compound, space group, case, theory, remark, maximum zone-center phonon frequency (no LO-TO splitting) [cm^-1]
TaCo4Au, "F-43m, #216", -, EAM (force field), without LO-TO splitting, 415
C6H2F4O2, "P21/c, #14", +2% equibiaxial strain in (010), HSE06+D3(BJ), without LO-TO splitting, 3531
W2CoPt2Ni, P4mm, -, MACE-MPA-0 (machine-learned potential), without LO-TO splitting, 227
CaLaLiSSe2, "Cmcm, #63", -, PET-MAD-S 1.6 (machine-learned potential), without LO-TO splitting, 417
SrCuAs, "I41md, #109", -, PET-OMat-S (machine-learned potential), without LO-TO splitting, 192
PtPd5As, P4/mmm, -, MACE-MPA-0 (machine-learned potential), without LO-TO splitting, 219
SrGeF6, "R-3m, #166", -, SOGGA, without LO-TO splitting, 615
Mg4Sn3S7, "Imm2, #44", -, PBEsol, without LO-TO splitting, 321